Simulation summary

N on O's site in amorphous In-Zn oxide (In:Zn = 1:5) (at an O site originally bonded to Zn at 1.98 Å, Zn at 2.01 Å, In at 2.16 Å, In at 2.23 Å, Fermi level at the conduction band minimum, against ½N2 and ½O2) was studied in HSE06 (relaxed in HSE06) (remark: a learned potential made the glass; not checked against measurements, and a related check on crystals missed; one site in one model), where its formation energy (charge +1) equals 5.42 eV, its formation energy (charge 0) equals 4.73 eV and its formation energy (charge -1) equals 3.96 eV. Within HSE06 hybrid DFT, amorphous indium gallium zinc oxide (In:Ga:Zn = 2:2:1 in atomic ratio) with interstitial chlorine (at a site where it rests at charge -1 as a chloride ion, with Cl bonded to Ga at 2.49 Å, In at 2.67 Å, In at 2.82 Å, In at 2.83 Å, Fermi level at the conduction band minimum, against ½Cl2) (remark: a learned potential made the glass; not checked against measurements; one site in one model) is found to have a formation energy (charge -1) of -1.34 eV. a CH₃CH₂CH₂ surface species on C54-TiSi₂(131) with Si and Ti in the outermost layer (axis lengths a < b < c) was studied in rev-vdW-DF2 (remark: this method missed its lab check), where its formation energy (against CH4(g) and H2(g)) equals 1.11 eV. Within r2SCAN+rVV10//rev-vdW-DF2, the CH₃CH(C)NCHCNCCH adsorbate on Ni(111) (remark: the same calculation in rev-vdW-DF2 missed its lab check) is found to have a formation energy (against CH4(g), NH3(g) and H2(g)) of 10.66 eV. Within rev-vdW-DF2, HfF adsorbed on Si-terminated HfSi(210) (axes b < c < a) (remark: this method missed its lab check) is found to have a formation energy (against Hf(s), HF(g) and H2(g)) of -1.26 eV. Within r2SCAN+rVV10//rev-vdW-DF2, atomic Si on C-precovered Mo(110) (12.5 C/nm²) (surface cell area 1.12 nm²) (remark: the same calculation in rev-vdW-DF2 missed its lab check on clean surfaces; the surface itself rearranges; the layer rearranges into a lower form than its reference; the layer has a lower arrangement that the search missed; may include a further rebuilding of the surface) is found to have a formation energy (against SiH4(g) and H2(g)) of -1.96 eV and a change in adsorption energy from the clean surface (positive if weaker) of -0.76 eV. atomic O on Cp-precovered Rh(111) (1.9 Cp/nm²) (surface cell area 1.57 nm²) was studied in optB88-vdW//rev-vdW-DF2 (remark: the same calculation in rev-vdW-DF2 missed its lab check on clean surfaces), where its formation energy (against H2O(g) and H2(g)) equals 0.13 eV. interstitial O in non-crystalline In-Ga oxide of metal ratio In:Ga = 3:1 (at a site where it rests at charge 0 as a peroxide ion, with O bonded to In at 2.11 Å, In at 2.13 Å, and O bonded to In at 2.12 Å, Ga at 2.14 Å, Fermi level at the conduction band minimum, against ½O2) was studied in HSE06 hybrid DFT (remark: a learned potential made the glass; not checked against measurements, and a related check on crystals missed; one site in one model; includes a lasting rearrangement of the glass), where its formation energy (charge 0) equals 1.12 eV. CN adsorbed on Ir(111) precovered with 6.8 CN per nm² (1.03 nm² cell) was studied in optB88-vdW//rev-vdW-DF2 (remark: the same calculation in rev-vdW-DF2 missed its lab check on clean surfaces; the layer rearranges into a higher form than its reference, and a lower one may exist), where its formation energy (against CH4(g), NH3(g) and H2(g)) equals 3.17 eV and its change in adsorption energy from the clean surface (positive if weaker) equals 0.82 eV. Within r2SCAN+rVV10//rev-vdW-DF2, C2H5 adsorbed on W(110) (remark: the same calculation in rev-vdW-DF2 missed its lab check) is found to have a formation energy (against CH4(g) and H2(g)) of 0.28 eV. C2(ads) on nitrogen-terminated ε-TaN(101̄1) was studied in rev-vdW-DF2 (remark: this method missed its lab check), where its formation energy (against CH4(g) and H2(g)) equals 2.41 eV. Within r2SCAN meta-GGA, the N dopant at the O site of amorphous Ga-Zn-O with cation ratio Ga:Zn = 5:1 (O site, pre-defect bonds to Ga of 1.82/1.84/1.95 Å, EF = EC, vs. ½N₂ and ½O₂) (remark: a learned potential made the glass; not checked against measurements, and a related check on crystals missed; one site in one model; may include the glass's own relaxation; includes a lasting rearrangement of the glass) is found to have a formation energy (charge +1) of 4.70 eV. amorphous indium gallium zinc oxide (In:Ga:Zn = 3:2:1 in atomic ratio) with interstitial chlorine (relative to ½Cl₂ with EF at the conduction band minimum, for a site whose q = -1 configuration is chloride, Cl bridging two In atoms at 2.59 and 2.86 Å) was studied in HISS (remark: a learned potential made the glass; not checked against measurements; one site in one model; includes a lasting rearrangement of the glass), where its formation energy (charge -1) equals -0.56 eV. Within HSE06 hybrid DFT, substitutional In on an Al site near the amorphous Al₂O₃/amorphous InGaZn₄O₇ interface (0.9 Å into the amorphous Al2O3 from interface 1, at a site bonded to 4 O, Fermi level at the VBM of amorphous InGaZn4O7, against tetragonal In and fcc Al) (remark: one site in one model; a hybrid's energy for a metal is a doubtful reference; not checked against measurements) is found to have a formation energy (charge 0) of 4.38 eV. an interstitially incorporated O₂ molecule in amorphous InGaZnO₄ prepared by melt quenching at 3 K/ps (adjacent to a void, where the charge 0 state is a triplet O₂ molecule with no metal bound to either O, Fermi energy at the conduction band edge, relative to gaseous O₂) was studied in r2SCAN meta-GGA (remark: a learned potential made the glass; not checked against measurements, and a related check on crystals missed; without dispersion; one site in one model), where its formation energy (charge 0) equals 0.51 eV, its formation energy (charge -1) equals 0.16 eV and its formation energy (charge -2) equals 0.25 eV. Within RPBE//rev-vdW-DF2, CCHCCHCH(C)O adsorbed on Ru(10-15) (remark: the same calculation in rev-vdW-DF2 missed its lab check) is found to have a formation energy (against CH4(g), H2O(g) and H2(g)) of 8.62 eV. an O vacancy holding one H in amorphous In-Zn oxide (In:Zn = 1:1) (mean over sites, Fermi level at the conduction band minimum, against ½O2 and ½H2) was studied in HSE06 (relaxed in HSE06) (remark: a learned potential made the glass; not checked against measurements; some of its traps are shallow in r2SCAN, and may ionise in a larger cell), where its formation energy (charge -1) equals 4.60 eV. CCCCC adsorbed on the Al-terminated θ-CuAl₂(001) surface was studied in r2SCAN+rVV10//rev-vdW-DF2 (remark: the same calculation in rev-vdW-DF2 missed its lab check; the surface itself rearranges), where its formation energy (against CH4(g) and H2(g)) equals 9.53 eV. Ti(N(CH3)2)Cl adsorbed on N/Ti-terminated TiN(100) was studied in rev-vdW-DF2 (remark: this method missed its lab check), where its formation energy (against Ti(s), CH4(g), NH3(g), HCl(g) and H2(g)) equals -1.07 eV. MoH adsorbed on Si-terminated tetragonal MoSi2(112) was studied in r2SCAN+rVV10//rev-vdW-DF2 (remark: the same calculation in rev-vdW-DF2 missed its lab check), where its formation energy (against Mo(s) and H2(g)) equals 0.08 eV. Within r2SCAN meta-GGA, F occupying the oxygen site in amorphous 2:1:1 In-Ga-Zn oxide (O position with an original first shell of Ga at 1.79 Å, Zn at 1.93 Å and In at 2.08 Å, EC − EF = 0, w.r.t. ½F₂ and ½O₂) (remark: a learned potential made the glass; not checked against measurements; one site in one model) is found to have a formation energy (charge +1) of -1.24 eV. Within rev-vdW-DF2, cyclo[C(CH3)CH2CH2CH2CH2] adsorbed on Si-terminated ZrSi2(021) (axes c < a < b) (remark: this method missed its lab check) is found to have a formation energy (against CH4(g) and H2(g)) of 3.60 eV. Within rev-vdW-DF2, c-CH₂CH₂CH₂CH₂CH₂CH₂CH₂CH on IrAl(110) with mixed Al/Ir termination (remark: this method missed its lab check) is found to have a formation energy (against CH4(g) and H2(g)) of 5.40 eV. Within HSE06 hybrid DFT, interstitial N₂ in a-Ga₂O₃ (at the edge of a void, where it stays intact as N₂ at net charge 0, neither N attached to a metal, electron chemical potential at the CBM, N₂ gas reservoir) (remark: a learned potential made the glass; not checked against measurements; without dispersion; one site in one model) is found to have a formation energy (charge 0) of 1.52 eV. Within r2SCAN+rVV10//rev-vdW-DF2, Sc(cyclo[CCHCHCHCH])Cp adsorbed on Sc/Si-terminated ScSi(010) (axes c < a < b) (remark: the same calculation in rev-vdW-DF2 missed its lab check; the program warned about an electronic state) is found to have a formation energy (against Sc(s), CH4(g) and H2(g)) of 8.99 eV. Within HSE06 (relaxed in HSE06), the Cl dopant at the O site of amorphous Ga-Zn-O with cation ratio Ga:Zn = 1:5 (site average, EF at the conduction-band edge, referenced to ½Cl₂ and ½O₂) (remark: a learned potential made the glass; not checked against measurements; some of its traps are shallow in r2SCAN, and may ionise in a larger cell) is found to have a formation energy (charge -1) of 2.37 eV. SiHBr adsorbate on Mo₃Si(110), Si-terminated was studied in rev-vdW-DF2 (remark: this method missed its lab check; some starts fell apart, so it may be short-lived), where its formation energy (against SiH4(g), HBr(g) and H2(g)) equals -1.85 eV. CH₃CH(CH₃)NCHCH adsorbed on the Ni/Si-terminated NiSi(111) surface was studied in rev-vdW-DF2 (remark: this method missed its lab check), where its formation energy (against CH4(g), NH3(g) and H2(g)) equals 2.86 eV. interstitial Cl in amorphous In-Zn oxide (In:Zn = 5:1) (at a site where it rests at charge -1 as a chloride ion, with Cl bonded to In at 2.48 Å, Zn at 2.78 Å, In at 2.83 Å, Fermi level at the conduction band minimum, against ½Cl2) was studied in HSE06 hybrid DFT (remark: a learned potential made the glass; not checked against measurements; one site in one model), where its formation energy (charge -1) equals -1.09 eV. Within r2SCAN+rVV10//rev-vdW-DF2, Pt(MeCp)(CH2)(CH3)2 adsorbed on Pt(111) (remark: the same calculation in rev-vdW-DF2 missed its lab check) is found to have a formation energy (against Pt(s), CH4(g) and H2(g)) of 7.70 eV. atomic H adsorbed on Co/Si-terminated CoSi(100) precovered with 16.2 Si per nm² (1.17 nm² cell) was studied in RPBE//rev-vdW-DF2 (remark: the same calculation in rev-vdW-DF2 missed its lab check on clean surfaces; the surface itself rearranges; the layer rearranges into a lower form than its reference; the layer is metastable), where its formation energy (against H2(g)) equals -0.77 eV and its change in adsorption energy from the clean surface (positive if weaker) equals -0.65 eV. interstitial hydrogen near the interface between amorphous HfO₂ and the underlying amorphous InGaZnO₄ (1.9 Å into the amorphous InGaZnO4 from interface 1, bonded to 1 O at charge +1, bonded to 1 O at charge -1, Fermi level at the VBM of amorphous InGaZnO4, against H2 molecules) was studied in HSE06 hybrid DFT (remark: one site in one model; the H stays a proton, with its electrons on the stack's own atoms; not checked against measurements), where its formation energy (charge -1) equals 3.48 eV.